| Compound | Symmetry | Method | Poisson's ratio νH in the Hill approximation | Longitudinal acoustic velocity (polycrystalline average) [km s⁻¹] | Polycrystalline shear wave velocity [km s⁻¹] | Debye temperature (elastic) [K] |
|---|---|---|---|---|---|---|
| Zr3Zn2O | P4_132, cubic | GGA-PBEsol | 0.272 | 5.710 | 3.193 | 422.8 |